Calculated properties

## Ce4Si3 (I-43d)
r2SCAN+rVV10 results
D_calc: 5.78 g/cm^3
E_hull (compound itself excluded from the hull): 16 meV/atom
cohesive energy of the solid: 5.20 eV/atom
DOS(EF): 0.84 per eV per atom

## Mg3In4 (Cmmm)
r2SCAN+rVV10 results
D_calc: 5.53 g/cm^3
E_hull (compound itself excluded from the hull): 11 meV/atom
cohesive energy of the solid: 2.40 eV/atom
DOS(EF): 0.35 per eV per atom

## YHf2Re6 (P63/mmc), (0001) face
r2SCAN results
surface energy σ: 2.2 J m-2

## CdZn2O3 (R3m)
r2SCAN+rVV10 results
D_calc: 6.49 g/cm^3
E_hull (compound itself excluded from the hull): 86 meV/atom
cohesive energy of the solid: 3.67 eV/atom